Computed values

With OFR2, we obtain for AlCr2Ti2C3 MAX phase a density of states within about 0.4 eV of the Fermi level of 0.486 states/eV per atom, a spin polarisation near the Fermi level of 30.35 % and a largest spin moment on one atom of 1.269 μB.